DFT results

formula, symmetry, case, theory, surface energy per unit area [J/m^2]
Sr2IrNiO6, I4/m, "(100) surface, 10.9 Å film", DFT (PBEsol), 1.1